Crystal & Symmetry & System & Functional & Remark & Result \\
\hline
a Si dangling bond (backed by three Si) near the interface of HfO2/SiO2 on Si(001) & - & 0.6 Å into the Si from interface 4, the lower (001) face of Si against SiO2, total charge 0, reaction: Si-H + H2O → Si-OH + H2 & r²SCAN+rVV10 & one path at one site in one model; an end point may not be fully relaxed; the path dips below its start; the products have a lower arrangement; not checked against measurements & reaction energy (final less initial state) -0.17 eV \\
cubic nickel & Fm-3m, No. 225 & migration of the O interstitial, ferromagnetic & r²SCAN on rescaled RPBE geometries & the same calculation in RPBE missed its lab check on diffusivities; this functional tends to overestimate metals' moments & migration barrier for diffusion in three dimensions (without zero-point energy) 0.57 eV; migration barrier for diffusion in three dimensions (with zero-point energy from RPBE) 0.56 eV \\
amorphous In-Ga-Zn oxide (In:Ga:Zn = 3:1:2) & - & In atom (bonded to 6 O; 3.81 Å from the defect) at an O vacancy holding one H (charge +1; as H on metal; the missing O was bonded to 2 In, 1 Ga and 1 Zn; nearest metals In at 2.0 Å, In at 2.2 Å, Ga at 2.3 Å, Zn at 2.9 Å and Ga at 3.3 Å) & DFT-r2SCAN & not checked against measurements; a learned potential made the glass; without the cell's charged background, about 0.2 eV higher per unit of positive charge; with the core hole its sign may differ & initial-state In 1s binding-energy shift (relative to its element's mean in the defect-free film) -0.24 eV; initial-state In 1s binding-energy shift (relative to the same atom without the defect) -0.09 eV \\
gas-phase reaction CH3CH2OH + cyclo[CH2SiH2CH2SiH2] → CH3CH2OSiH2CH2SiH2CH3 & - & second reactant: a molecular model of a carbosilane ring of two Si; surface modeled: a low-k organosilicate & transition-state theory with Eckart tunneling on r²SCAN-D4//ωB97X-D3(BJ) & not checked against measurements & log10 of the rate constant in cm³ molecule⁻¹ s⁻¹ (100 °C, high-pressure limit) -28.3; log10 of the rate constant in cm³ molecule⁻¹ s⁻¹ (200 °C, high-pressure limit) -25.4; log10 of the rate constant in cm³ molecule⁻¹ s⁻¹ (300 °C, high-pressure limit) -23.5; log10 of the rate constant in cm³ molecule⁻¹ s⁻¹ (400 °C, high-pressure limit) -22.1 \\
wet-chemical scission of the gallium silicate model compound Si(OH)3–OGa(OH)2(H2O) at its Si–O linkage by F⁻ in aqueous medium & - & 3 further explicit waters, etchant at 1 mol/L, associative path & PBE0-D3(BJ)/SMD//B3LYP-D4 & this method missed its lab check; a lower path may exist; the metal has fewer neighbors than in many solids, so may react far more easily than its film; the metal may hold too few waters; forms with a further bridge, which can be much lower, were left out & Gibbs energy barrier at 25 °C (largest rise from the reactants or any minimum reached first) 75.9 kJ/mol; log10 of the Eyring rate per bond in s⁻¹ (25 °C, 1 mol/L of etchant) -0.5 \\
wet-etch step in which aqueous F⁻ breaks the Si-Ge bond of the SiGe cluster model SiH(GeH3)(SiH3)-GeH3 & - & 3 further explicit waters, etchant at 1 mol/L, associative path & LC-ωPBE-D3(BJ)/SMD//B3LYP-D4 & this method missed its lab check; the change with temperature is unreliable; ωB97M-V's barriers for Ge and SiGe are far above those from measured etch rates & log10 of the Eyring rate per bond in s⁻¹ (80 °C, 1 mol/L of etchant) -5.7 \\
reaction Ta((CH3)3CN)(N(CH3)2)3* → Ta(N(CH3)2)3* + (CH3)3CN* on Si-terminated TaSi2(10-12) & - & - & harmonic transition-state theory on optB88-vdW//rev-vdW-DF2 & the same calculation in rev-vdW-DF2 missed its lab check on barriers & log10 of the forward rate constant in s⁻¹ (200 °C) -0.5; log10 of the forward rate constant in s⁻¹ (300 °C) 1.7; log10 of the forward rate constant in s⁻¹ (400 °C) 3.3; log10 of the backward rate constant in s⁻¹ (300 °C, per site at unit coverages) -9.7; log10 of the reaction probability per collision from the gas (300 °C) -0.5 \\
bcc Mo(110) with an ordered adlayer of one H atom per primitive surface cell & - & primitive surface cell & LAK + Boltzmann transport & the same calculation in r2SCAN missed its lab check; the layer's order was imposed; the layer has no moiré or disorder to scatter from & diffuseness 1 - p of electron scattering (share of drift momentum lost, 0 if specular) 0.090; added resistivity times thickness per surface of a thick film (averaged over current directions) 0.98 μΩ cm nm; added resistivity times thickness per surface of a thick film (current along [001]) 1.03 μΩ cm nm; added resistivity times thickness per surface of a thick film (current along [1-10]) 0.94 μΩ cm nm \\
monoclinic ordered In0.125Al0.875N & Cm, No. 8 & Hf substitutional on In, an ordered alloy & DD-RSH-CAM & a further charge may be stable; this method missed its lab check & highest stable charge 1 e; lowest stable charge 0.00 e \\
adsorbed PH3 on a bare monoclinic HfO2 (001) surface & - & coverage 0.95 per nm², intact & r²SCAN+rVV10 & the surface is metastable, as it has a lower form & deformation energy of the surface 0.12 eV; deformation energy of the adsorbate 0.07 eV; interaction energy of the deformed adsorbate and surface -1.15 eV; nonlocal dispersion term of the adsorption energy -0.20 eV; zero-point energy change on adsorption 0.09 eV; highest harmonic wavenumber of the adsorbate 2501 cm-1 \\
gas-phase reaction SbH2(vinyl) → SbH3 + C2H2 & - & - & transition-state theory on r²SCAN-D4//PBE0-D3(BJ) & not checked against measurements; the program warned about an electronic state & log10 of the high-pressure rate constant in s⁻¹ (200 °C) -17.5; log10 of the high-pressure rate constant in s⁻¹ (300 °C) -12.0; log10 of the high-pressure rate constant in s⁻¹ (400 °C) -8.0 \\
low-density a-InGaZnO4 (ρ = 5.24 g/cm³) & - & Ga atom (neighbours O at 1.83, 1.84 and 1.89 Å; nearest metal Zn at 2.99 Å; 1.81 Å from the defect) with the most spin in its sphere at an O vacancy (charge +1; the missing O was bonded to 1 In, 2 Ga and 1 Zn; nearest metals Ga at 1.8 Å, Ga at 1.9 Å, In at 2.7 Å, Zn at 2.9 Å and Zn at 3.7 Å) & HSE06 on r²SCAN geometries & a learned potential made the glass; this form is never the stable one in HSE06 & net s spin on the atom (in its PAW sphere) 0.096 electrons; net p spin on the atom (in its PAW sphere) 0.108 electrons; net d spin on the atom (in its PAW sphere) 0.006 electrons \\
V_O with 2 added H near the a-HfO2/a-In3GaZn2O8 interface & - & 0.0 Å into the amorphous HfO2 from interface 2 & DFT-HSE06 & one site in one model; includes a wider rearrangement of the stack; a lower structure may be missing; the passivant doesn't stay bonded at the defect; a nearby site is lower; a lower state of another sort isn't counted; not checked against measurements & binding energy (positive if bound) relative to 2 free H atoms (Fermi level at the VBM of amorphous In3GaZn2O8) 9.74 eV; binding energy (positive if bound) relative to 2 free H atoms (Fermi level at mid-gap of amorphous In3GaZn2O8) 7.48 eV; binding energy (positive if bound) relative to 2 free H atoms (Fermi level at the CBM of amorphous In3GaZn2O8) 5.22 eV \\
Sc-substituted wurtzite GaN (33.3% cation-site substitution) & - & (0001) film at -3% biaxial strain, one quasi-random Ga32Sc16N48 cell, uniform polarization reversal through the layered hexagonal structure & r²SCAN+rVV10 & - & volume per cation site (at the transition state) 23.91 Å³; c/a ratio (at the transition state) 1.685; calculated band gap (at the transition state) 2.41 eV \\
In-Ga-O in the amorphous phase (In:Ga at. ratio 1:5) & - & O atom (neighbours Ga at 1.84 Å (which has 4 O), Ga at 1.85 Å (4 O), Ga at 1.96 Å (5 O); H at 2.12 Å; 2.12 Å from the defect) at interstitial H (charge 0; as unbonded H; nearest metals Ga at 2.2 Å, Ga at 2.9 Å, Ga at 3.0 Å, Ga at 3.1 Å and Ga at 3.1 Å) & HSE06 on r²SCAN geometries & a learned potential made the glass; this form is never the stable one in HSE06 & net s spin on the atom (in its PAW sphere) 0.006 electrons; net p spin on the atom (in its PAW sphere) 0.065 electrons \\
IrCl2 adsorbed on Al/Ir-terminated IrAl(110) & - & - & optB88-vdW//rev-vdW-DF2 & the same calculation in rev-vdW-DF2 missed its lab check & formation energy (against Ir(s), HCl(g) and H2(g)) -1.05 eV \\
non-defect O atom near the interface of a-InGaZnO4 with an a-Al2O3 overlayer & - & 6.4 Å into the amorphous InGaZnO4 from interface 1, total charge +1, reaction: among the atoms of O-H, a step that breaks In-O, Zn-O and O-H and forms Zn-O and O-H & r²SCAN + transition-state theory with a kT/h prefactor & one path at one site in one model; a more direct path may be much lower; not checked against measurements & log10 of the zero-point-corrected forward rate per second (at 125 °C) 4.5; log10 of the zero-point-corrected forward rate per second (at 400 °C) 8.2; log10 of the zero-point-corrected reverse rate per second (at 125 °C) 8.7; log10 of the zero-point-corrected reverse rate per second (at 400 °C) 10.6 \\
N_O in amorphous In-Ga-Zn-O (In:Ga:Zn = 1:4:1) & - & at an O site originally bonded to Ga at 1.82 Å, Zn at 1.96 Å, In at 2.08 Å, Fermi level at the conduction band minimum, against ½N2 and ½O2 & HSE06 (relaxed in HSE06) & a learned potential made the glass; not checked against measurements, and a related check on crystals missed; one site in one model & formation energy (charge +1) 6.05 eV; formation energy (charge 0) 4.54 eV; formation energy (charge -1) 3.99 eV \\
OSG (SiCOH) with two methyl groups per three Si atoms (modeled as Si27C18O45H54) & - & reaction Si-O + H2S → Si-SH + H-O of one molecule with one Si-O bond, at one 1.63 Å bond picked for a low transition state, with the attacked Si bonded to 3 O and 1 C, and the leaving O to 2 Si at an angle of 140° to the bond & rev-vdW-DF2 on r²SCAN+rVV10 geometries & the same calculation in r2SCAN+rVV10 missed its lab check on reaction energies; the glass is a bond-switching model & reaction energy (from the free gas and the empty glass, negative if favourable) 0.15 eV \\
gas-phase dissociation AlH(NHMe) → AlH + NHMe & - & - & CCSD(T)//ωB97X-D3(BJ) & not checked against measurements & bond dissociation energy at 0 K 2.76 eV \\
hexagonal tantalum mononitride & P-6m2, No. 187 & random vacancies on the N sublattice, 5.9 per 100 lattice sites, or 12% of the N sites & DFT-PBEsol & - & root-mean-square displacement of the atoms from their lattice sites 0.02 Å; largest principal strain against the perfect crystal at equal volume (in any cell, uncertain by up to 2 points) 0.2 % \\
Si40O70 model of amorphous SiOₓ with x = 1.75 & - & one H2 molecule, at one cell's bottleneck, in a ring of 10 Si and 9 O atoms, centred 2.15 Å from the nearest atom of the undisturbed glass, closest contact H to O 2.30 Å & r²SCAN+rVV10 & the glass is a bond-switching model & length of the hop over the barrier 6.1 Å; largest net move of an atom of the glass in the hop over the barrier 0.0 Å; barrier of that single hop from its shallower side (at coarser settings) 0.47 eV; barrier of that single hop from its deeper side (at coarser settings) 0.52 eV \\
bixbyite indium(III) oxide & - & Na in an interstitial position, with the pure elements as reservoirs & DFT-HSE06 & a lower state may be missing; not checked against measurements & formation energy with Fermi level in mid gap -0.73 eV; most stable charge with Fermi level in mid gap 1 e; formation energy with Fermi level at valence band top (charge +1) -2.03 eV \\
Ge–Ge oxidation in GeH(OH)2–GeH3 (Ge cluster model) by HO2⁻(aq) & - & 3 further explicit waters, etchant at 1 mol/L, multistep oxidation & PBE0-D3(BJ)/SMD//B3LYP-D4 & this method missed its lab check; ωB97M-V's barriers for Ge and SiGe are far above those from measured etch rates & Gibbs energy barrier at 25 °C (largest rise from the reactants or any minimum reached first) 71.3 kJ/mol; log10 of the Eyring rate per bond in s⁻¹ (25 °C, 1 mol/L of etchant) 0.3 \\